DFT results

Within DFT (PBE), a (11-20) slab of rhombohedral GaAlPSb (R3m, #160) (t_film = 4.1 Å) is found to have a mean distance to the nearest neighbour of 2.403 Å, a distance between the film's outermost nuclei of 3.016 Å and a shortest distance between two atoms of 2.316 Å.
Within DFT (PBE), the (100) surface of LuCoMnSi2 (I-4m2) (5.8 Å film) is found to have a mean distance to the nearest neighbour of 2.415 Å, a distance between the film's outermost nuclei of 4.090 Å and a shortest distance between two atoms of 2.210 Å.
A (010) slab of monoclinic hafnium zirconate (HfZrO4) (Pc, #7) (t_film = 5.3 Å) was studied in DFT (PBE), where its mean distance to the nearest neighbour equals 2.002 Å, its distance between the film's outermost nuclei equals 4.548 Å and its shortest distance between two atoms equals 1.985 Å.
A (010) slab of marcasite-type ruthenium diantimonide (t_film = 13.3 Å) was studied in r2SCAN meta-GGA, where its mean distance to the nearest neighbour equals 2.605 Å, its distance between the film's outermost nuclei equals 12.09 Å and its shortest distance between two atoms equals 2.507 Å.